Calculated properties

the gas-phase abstraction W(CH3)6 + O → W(CH2)(CH3)5 + OH by r2SCAN-D4//ωB97X-D3(BJ) (remark: the same calculation in ωB97M-V missed its lab check on transition metals' reaction enthalpies; a species has a lower, rearranged form) -> molar reaction enthalpy Δ$_r$H at T = 298 K -48.9 kJ mol⁻¹
vapor-phase ligand metathesis of TaHI$_4$ with BH$_3$ giving TaH$_2$I$_3$ and BH$_2$I by CCSD(T)//ωB97X-D3(BJ) (remark: not checked against measurements) -> molar reaction enthalpy Δ$_r$H at T = 298 K 63.1 kJ mol⁻¹
gas-phase proton-transfer reaction Ga(CH$_3$O)F$_2$ + CH$_3$OH → Ga(CH$_3$O)$_2$F + HF by CCSD(T)//ωB97X-D3(BJ) -> molar reaction enthalpy Δ$_r$H at T = 298 K 18.2 kJ mol⁻¹
gas-phase proton-transfer reaction HfCl$_3$F + HF → HfCl$_2$F$_2$ + HCl by ωB97M-V//ωB97X-D3(BJ) (remark: this method missed its lab check on transition metals' reaction enthalpies) -> molar reaction enthalpy Δ$_r$H at T = 298 K -24.8 kJ mol⁻¹, reaction free energy ΔG at 100 °C and 1 bar -27.6 kJ mol⁻¹, reaction free energy ΔG at 200 °C and 1 bar -28.5 kJ mol⁻¹, reaction free energy ΔG at 300 °C and 1 bar -29.4 kJ mol⁻¹, reaction free energy ΔG at 400 °C and 1 bar -30.3 kJ mol⁻¹
the gas-phase ligand exchange ScBr3 + TiCl4 → ScBr2Cl + TiBrCl3 by PBE0-D3(BJ)//ωB97X-D3(BJ) (remark: not checked against measurements) -> molar reaction enthalpy Δ$_r$H at T = 298 K 0.4 kJ mol⁻¹
reaction of Rh(C5H7O2)(cod) with SiCl$_4$ in the gas phase to give Rh(cod)Cl and SiCl$_3$OC(CH$_3$)(CHC(CH$_3$)(O)), acac: acetylacetonate, cod: 1,5-cyclooctadiene by ωB97M-V//ωB97X-D3(BJ) (remark: not checked against measurements) -> molar reaction enthalpy Δ$_r$H at T = 298 K 70.6 kJ mol⁻¹, reaction free energy ΔG at 100 °C and 1 bar 58.6 kJ mol⁻¹, reaction free energy ΔG at 200 °C and 1 bar 55.6 kJ mol⁻¹, reaction free energy ΔG at 300 °C and 1 bar 52.6 kJ mol⁻¹, reaction free energy ΔG at 400 °C and 1 bar 49.6 kJ mol⁻¹
vapor-phase exchange reaction [V(N(CH$_3$)$_2$)4] + Si$_2$H$_6$ → [VH(N(CH$_3$)$_2$)3] + CH$_3$N(CH$_3$)SiH$_2$SiH$_3$ by r2SCAN-D4//ωB97X-D3(BJ) (remark: not checked against measurements) -> molar reaction enthalpy Δ$_r$H at T = 298 K 66.7 kJ mol⁻¹
the gas-phase protolysis WH(NH2)Cp2 + NH3 → W(NH2)2Cp2 + H2 by r2SCAN-D4//ωB97X-D3(BJ) (remark: the same calculation in ωB97M-V missed its lab check on transition metals' reaction enthalpies) -> molar reaction enthalpy Δ$_r$H at T = 298 K 36.9 kJ mol⁻¹